When the gas-phase ion-pair formation e⁻ + InH2I → InH2⁺ + I⁻ + e⁻ is calculated with ωB97M-V//ωB97X-D3(BJ) (remark: not checked against measurements), the thermochemical threshold E_th(0 K) is 6.73 eV.
We ran ωB97M-V//ωB97X-D3(BJ) on the gas-phase dissociative ionization e⁻ + n-C3F7 → C3F6⁺ + F + 2 e⁻ (parent molecule: heptafluoropropyl radical) (remark: not checked against measurements) and found that its thermochemical threshold E_th(0 K) is 12.81 eV.
We ran B2GP-PLYP-D3(BJ)//ωB97X-D3(BJ) on the gas-phase dissociative electron attachment e⁻ + InPhCl2 → InPhCl + Cl⁻ (remark: not checked against measurements) and found that its thermochemical threshold E_th(0 K) is 0.39 eV.
When gas-phase TeH⁺ production via e⁻ + TeH(SiH3) → TeH⁺ + SiH3 + 2e⁻ is calculated with PBE0-D3(BJ)//ωB97X-D3(BJ) (remark: not checked against measurements), the thermochemical threshold E_th(0 K) is 11.69 eV.
When electron ionization of gaseous TiF with loss of a neutral fluorine atom to leave Ti⁺ + 2e⁻ is calculated with ωB97M-V//ωB97X-D3(BJ) (remark: not checked against measurements; unsure, as CCSD(T) disagrees), the thermochemical threshold E_th(0 K) is 12.34 eV.
When the gas-phase DEA pathway of AlH2(NCO) with AlH2⁻ as the ionic fragment and NCO as the neutral fragment is calculated with CCSD(T)//ωB97X-D3(BJ) (remark: not checked against measurements), the thermochemical threshold E_th(0 K) is 4.25 eV.
When the gas-phase dissociative ionization e⁻ + Ir(EtCp)(CO) → Ir(CO)⁺ + EtCp + 2 e⁻ is calculated with ωB97M-V//ωB97X-D3(BJ) (remark: not checked against measurements; a ground state's spin is unsure), the thermochemical threshold E_th(0 K) is 11.62 eV.
We ran PBE0-D3(BJ)//ωB97X-D3(BJ) on the gas-phase ion-pair formation e⁻ + CuCp(OH2) → CuCp⁻ + H2O⁺ + e⁻ (remark: not checked against measurements; a structure keeps a stray imaginary mode) and found that its thermochemical threshold E_th(0 K) is 12.38 eV.
When dissociative electron ionisation of an isolated SbH3 molecule into SbH2⁺, atomic hydrogen and 2 outgoing electrons is calculated with PBE0-D3(BJ)//ωB97X-D3(BJ) (remark: not checked against measurements), the thermochemical threshold E_th(0 K) is 11.45 eV.
When dissociative electron ionisation of an isolated RuH2F2 molecule into RuHF2⁺, atomic hydrogen and 2 outgoing electrons is calculated with ωB97M-V//ωB97X-D3(BJ) (remark: not checked against measurements), the thermochemical threshold E_th(0 K) is 12.94 eV.
When the gas-phase dissociative ionization e⁻ + SiH2(SMe2) → SiH(SMe2)⁺ + H + 2 e⁻ is calculated with CCSD(T)//ωB97X-D3(BJ) (remark: not checked against measurements), the thermochemical threshold E_th(0 K) is 9.53 eV.
We ran r2SCAN-D4//ωB97X-D3(BJ) on the gas-phase dissociative electron attachment e⁻ + GeEt2Cl2 → GeEtCl2 + C2H5⁻ (remark: not checked against measurements) and found that its thermochemical threshold E_th(0 K) is 3.33 eV.
We ran r2SCAN-D4//ωB97X-D3(BJ) on gas-phase formation of the bare B⁺ ion via e⁻ + B(OH2) → B⁺ + H2O + 2e⁻ (remark: not checked against measurements; the neutral has a lower form) and found that its thermochemical threshold E_th(0 K) is 9.14 eV.
When the gas-phase dissociative electron attachment e⁻ + SiEt2Cl2 → SiEtCl2 + C2H5⁻ is calculated with CCSD(T)//ωB97X-D3(BJ) (remark: not checked against measurements), the thermochemical threshold E_th(0 K) is 4.07 eV.
When the gas-phase ion-pair formation e⁻ + B(allyl)Cl2 → BCl2⁻ + allyl⁺ + e⁻ is calculated with CCSD(T)//ωB97X-D3(BJ) (remark: not checked against measurements), the thermochemical threshold E_th(0 K) is 10.48 eV.
We ran PBE0-D3(BJ)//ωB97X-D3(BJ) on the gas-phase dissociative ionization e⁻ + GeEt2Cl2 → GeEtCl2⁺ + C2H5 + 2 e⁻ (remark: not checked against measurements) and found that its thermochemical threshold E_th(0 K) is 10.62 eV.
We ran B2GP-PLYP-D3(BJ)//ωB97X-D3(BJ) on the dissociation of an isolated GaCl(AsH3) molecule into Ga(AsH3) and Cl⁻ upon capture of a free electron (remark: not checked against measurements) and found that its thermochemical threshold E_th(0 K) is 1.18 eV.
We ran B2GP-PLYP-D3(BJ)//ωB97X-D3(BJ) on gas-phase negative ion formation via e⁻ + MoCl2Br2 → MoClBr2⁻ + Cl (remark: not checked against measurements) and found that its thermochemical threshold E_th(0 K) is 1.03 eV.
When the gas-phase dissociative electron attachment e⁻ + c-C3H6 → C3H5⁻ (SMILES [CH]1CC1) + H (parent molecule: cyclopropane) is calculated with r2SCAN-D4//ωB97X-D3(BJ) (remark: not checked against measurements), the thermochemical threshold E_th(0 K) is 4.22 eV.
When the gas-phase dissociative electron attachment e⁻ + GaMe(NH2) → GaMe + NH2⁻ is calculated with r2SCAN-D4//ωB97X-D3(BJ) (remark: not checked against measurements), the thermochemical threshold E_th(0 K) is 1.65 eV.
When the gas-phase dissociative ionization e⁻ + Si(O)MeF → SiMeF + O⁺ + 2 e⁻ is calculated with CCSD(T)//ωB97X-D3(BJ) (remark: not checked against measurements), the thermochemical threshold E_th(0 K) is 19.70 eV.
We ran ωB97M-V//ωB97X-D3(BJ) on the gas-phase dissociative ionization e⁻ + SnH2(iPr) → SnH(iPr)⁺ + H + 2 e⁻ (remark: not checked against measurements) and found that its thermochemical threshold E_th(0 K) is 9.63 eV.
We ran ωB97M-V//ωB97X-D3(BJ) on the gas-phase dissociative electron attachment e⁻ + RuCpH(CO) → RuCpH⁻ + CO (remark: not checked against measurements; far from the other functionals; a ground state's spin is unsure) and found that its thermochemical threshold E_th(0 K) is 1.41 eV.
We ran r2SCAN-D4//ωB97X-D3(BJ) on the gas-phase dissociative ionization e⁻ + AlMe3(NH3) → AlMe3 + NH3⁺ + 2 e⁻ (remark: not checked against measurements) and found that its thermochemical threshold E_th(0 K) is 10.94 eV.
We ran B2GP-PLYP-D3(BJ)//ωB97X-D3(BJ) on electron-impact ion-pair formation from gas-phase AsCl2Br giving AsClBr⁺ and Cl⁻ (remark: not checked against measurements) and found that its thermochemical threshold E_th(0 K) is 8.04 eV.
We ran ωB97M-V//ωB97X-D3(BJ) on the gas-phase dissociative electron attachment e⁻ + FeCp(SiH3)(CO)2 → FeCp(CO)2⁻ + SiH3 (remark: not checked against measurements) and found that its thermochemical threshold E_th(0 K) is 1.47 eV.
We ran ωB97M-V//ωB97X-D3(BJ) on dissociative electron ionisation of an isolated SbOBr molecule into SbO⁺, atomic bromine and 2 outgoing electrons (remark: not checked against measurements) and found that its thermochemical threshold E_th(0 K) is 10.89 eV.
When the dissociation of an isolated POF2 molecule into POF and F⁻ upon capture of a free electron is calculated with ωB97M-V//ωB97X-D3(BJ) (remark: not checked against measurements), the thermochemical threshold E_th(0 K) is -0.24 eV.
We ran r2SCAN-D4//ωB97X-D3(BJ) on the gas-phase dissociative electron attachment e⁻ + GeMe2 → GeMe + CH3⁻ (remark: not checked against measurements; a structure keeps a stray imaginary mode) and found that its thermochemical threshold E_th(0 K) is 2.66 eV.
We ran CCSD(T)//ωB97X-D3(BJ) on the gas-phase dissociative ionization e⁻ + SiF3(OMe) → SiF2(OMe)⁺ + F + 2 e⁻ (remark: not checked against measurements) and found that its thermochemical threshold E_th(0 K) is 14.93 eV.
We ran r2SCAN-D4//ωB97X-D3(BJ) on the gas-phase dissociative electron attachment e⁻ + SnMe3(CF3) → SnMe3⁻ + CF3 (remark: not checked against measurements) and found that its thermochemical threshold E_th(0 K) is 1.27 eV.
We ran r2SCAN-D4//ωB97X-D3(BJ) on the gas-phase ion-pair formation e⁻ + ZrCl3(NEt2) → ZrCl2(NEt2)⁺ (rearranged) + Cl⁻ + e⁻ (remark: not checked against measurements) and found that its thermochemical threshold E_th(0 K) is 7.92 eV.